| Crystal | Space group | System | Theory | Remark | Surface energy σ [J m-2] | measured |
|---|---|---|---|---|---|---|
| tetragonal Cs2MgCl4 | No. 139 | (100) surface, 10.1 Å thick film | LDA | - | 0.31 | - |
| Ru3RhAl4 | P4/mmm | (110) surface, 8.4 Å film | MACE-MPA-0 (machine-learned potential) | - | 2.25 | - |
| ceria (CeO2) | Fm-3m | (111) surface, 9.3 Å film | r2SCAN | - | 0.86 | CeO2 (Fm-3m): mean surface energy 1.16 J/m² (surface enthalpy, anhydrous surface, averaged over facets, calorimetry on nanoparticles) |
| orthorhombic AuCu5 | No. 65 | (010) surface, 11.0 Å thick film | mBEEF | doubtful: it includes the strain energy of another functional's geometry | 1.48 | - |
| rhombohedral ordered Hg0.4Zn0.6Te | No. 160 | (11-20) surface, 8.8 Å thick film | Stillinger-Weber (force field) | - | 0.57 | - |
| Zr3In | P63/mmc | (10-10) surface, 10.8 Å film | PBEsol | - | 1.83 | - |
| L10 AuCu | P4/mmm | (101) surface, 15.5 Å film | r2SCAN+SOC | doubtful: it includes the strain energy of another functional's geometry | 1.15 | - |
| hexagonal Ti3Ru2Sn3 | No. 189 | (10-10) surface, 12.6 Å thick film | MACE-MPA-0 (machine-learned potential) | - | 1.61 | - |